Simulation summary

We ran r²SCAN on Ru₂Y₂Ge [C2/c] and found that its imaginary part of the interband dielectric function at 3 eV is 18 and its imaginary part of the interband dielectric function at 5 eV is 8.5.
We ran r²SCAN on In₃AuCa [I4mm] and found that its imaginary part of the interband dielectric function at 0.5 eV is 20, its imaginary part of the interband dielectric function at 0.75 eV is 21, its imaginary part of the interband dielectric function at 1 eV is 19, its imaginary part of the interband dielectric function at 1.25 eV is 28, its imaginary part of the interband dielectric function at 1.5 eV is 29 and its imaginary part of the interband dielectric function at 2 eV is 25.
We ran r²SCAN on GaNb₅Ta₂ [I4/mmm] and found that its imaginary part of the interband dielectric function at 0.5 eV is 101, its imaginary part of the interband dielectric function at 0.75 eV is 66, its imaginary part of the interband dielectric function at 1 eV is 64, its imaginary part of the interband dielectric function at 1.25 eV is 45, its imaginary part of the interband dielectric function at 1.5 eV is 38 and its imaginary part of the interband dielectric function at 2 eV is 23.
We ran r²SCAN on hexagonal AlCe₃ and found that its imaginary part of the interband dielectric function at 0.5 eV is 95, its imaginary part of the interband dielectric function at 0.75 eV is 68, its imaginary part of the interband dielectric function at 1 eV is 53, its imaginary part of the interband dielectric function at 1.25 eV is 43, its imaginary part of the interband dielectric function at 1.5 eV is 34 and its imaginary part of the interband dielectric function at 2 eV is 28.